First-principles data

Ga₄Ag₄S₆TeSe (P1)
functional: PET-MAD-S 1.6 (machine-learned potential)
energy of formation: -0.59 eV per atom

Al₂Ga₂N₃P (Cm)
functional: PBEsol
density of states within about 0.2 eV of the Fermi level: 0.034 states/eV per atom

NiPt₂CoW₂ (P4mm)
functional: MACE-MPA-0 (machine-learned potential)
elastic constant C44: 155.7 GPa
Poisson's ratio (Hill average): 0.312
longitudinal speed of sound in a polycrystal: 5.054 km/s
transverse speed of sound in a polycrystal: 2.642 km/s
elastic Debye temperature: 363.7 K

Sn₂CuAu₇Ag (Cm), -2.25% uniaxial strain along [100]
functional: HSE06
volume: 18.8 Å³ per atom

Hf2Zr2O (P4/mmm)
functional: SevenNet-0 (machine-learned potential)
lowest optical phonon at the zone centre (negative if imaginary): -40.69 cm⁻¹

SnLa₂SrO₆ (R3), R3 order with 67% unlike pairs
functional: SevenNet-l3i5 (machine-learned potential)
remark: doubtful: a label or description may not fit the structure that was computed
energy relative to the R3 order with 71% unlike pairs: 0.297 meV/atom

CrPt (P4/mmm)
functional: PBEsol
volume: 13.5 Å³ per atom

NbCrO₃ (R3̄)
functional: PBEsol+DMFT
largest lasting moment of a d shell in the paramagnet: 2.656 μB
largest instantaneous moment of a d shell: 2.877 μB

PbGe₂Se₃ (P2₁/m)
functional: PBEsol
volume: 23.8 Å³ per atom

AlCo₂Mn (Fm3̄m), -1.5% biaxial strain in the (001) plane
functional: PBEsol+SOC
computed band gap: 0.00 eV

Ag2CdSnSe2Te2 (C2)
functional: PET-OMat-S (machine-learned potential)
volume: 31.8 Å³ per atom

PuCs₂O₂Cl₄ (C2/m)
functional: HSE06
computed band gap: 2.83 eV